Within MACE-MPA-0 (machine-learned potential), ordered TiRhMg0.5Zn0.5 (C2/m, no. 12) is found to have a G_VRH of 43.32 GPa, a Young's modulus E in the Hill approximation of 117.4 GPa, a νH of 0.355, a polycrystalline longitudinal sound velocity of 5.260 km/s, a polycrystalline transverse sound velocity of 2.495 km/s and a Debye characteristic temperature from elastic data of 334.8 K. CuLa4Ru3 (Pmm2, no. 25) was studied in PET-OMat-S (machine-learned potential), where its G_VRH equals 17.08 GPa, its Young's modulus E in the Hill approximation equals 47.01 GPa, its νH equals 0.376, its polycrystalline longitudinal sound velocity equals 3.279 km/s, its polycrystalline transverse sound velocity equals 1.462 km/s and its Debye characteristic temperature from elastic data equals 170.4 K. AlCuMg2S4 (I-42m, no. 121) was studied in DFT (r2SCAN), where its G_VRH equals 26.75 GPa, its Young's modulus E in the Hill approximation equals 71.35 GPa, its C11 equals 90.92 GPa, its C12 equals 60.07 GPa and its C13 equals 60.86 GPa. HgCd5Se3Te3 (Pm) was studied in SevenNet-0 (machine-learned potential), where its G_VRH equals 10.00 GPa, its Young's modulus E in the Hill approximation equals 27.51 GPa, its νH equals 0.376, its polycrystalline longitudinal sound velocity equals 2.958 km/s, its polycrystalline transverse sound velocity equals 1.318 km/s and its Debye characteristic temperature from elastic data equals 137.7 K. Within SevenNet-0 (machine-learned potential), KScTe2 (P63/mmc, no. 194) is found to have a G_VRH of 11.29 GPa, a Young's modulus E in the Hill approximation of 29.30 GPa, a C11 of 41.68 GPa, a C12 of 17.49 GPa, a C13 of 16.66 GPa and a C33 of 33.91 GPa. Within MACE-MPA-0 (machine-learned potential), Mo4RuTi5 (P4/mmm, no. 123) is found to have a G_VRH of 25.18 GPa, a Young's modulus E in the Hill approximation of 71.39 GPa, a C11 of 211.6 GPa, a C12 of 120.8 GPa, a C13 of 99.59 GPa and a C33 of 231.8 GPa. Within PET-OMat-S (machine-learned potential), Hf2MnIr2NiAl2 (P-4m2) (on the lattice of Ti2MnIr2NiAl2) is found to have a G_VRH of 96.44 GPa, a Young's modulus E in the Hill approximation of 260.1 GPa, a C11 of 427.9 GPa, a C12 of 192.6 GPa, a C13 of 238.3 GPa and a C33 of 377.3 GPa. Nb3Si2Sn2Ti (P3m1, no. 156) was studied in PET-OMAD-S (machine-learned potential), where its G_VRH equals 54.72 GPa, its Young's modulus E in the Hill approximation equals 142.7 GPa, its C11 equals 157.7 GPa, its C12 equals 84.00 GPa, its C13 equals 112.0 GPa and its C33 equals 172.0 GPa. NbNiSi (Imma) was studied in SevenNet-0 (machine-learned potential), where its G_VRH equals 66.89 GPa, its Young's modulus E in the Hill approximation equals 181.1 GPa, its ΔE (vs. Pnma phase) equals 110.3 meV atom⁻¹, its νH equals 0.354, its polycrystalline longitudinal sound velocity equals 6.282 km/s and its polycrystalline transverse sound velocity equals 2.988 km/s. Within MACE-MPA-0 (machine-learned potential), Fe4Ni3Pd2Pt (P4mm, no. 99) is found to have a G_VRH of 70.28 GPa, a Young's modulus E in the Hill approximation of 186.7 GPa, a C11 of 289.0 GPa, a C12 of 82.70 GPa, a C13 of 160.5 GPa and a C33 of 249.1 GPa. Within DFT (r2SCAN), HgNi7 (Fm-3m, no. 225) (remark: doubtful) is found to have a G_VRH of 80.36 GPa, a Young's modulus E in the Hill approximation of 211.3 GPa, a C11 of 254.8 GPa, a C12 of 157.2 GPa, a C44 of 112.3 GPa and a νH of 0.314. Within MACE-MPA-0 (machine-learned potential), BiO6OsSr2 (R-3, no. 148) is found to have a G_VRH of 38.38 GPa, a Young's modulus E in the Hill approximation of 104.3 GPa, a C11 of 203.6 GPa, a C12 of 112.0 GPa, a C13 of 84.56 GPa and a C33 of 157.9 GPa.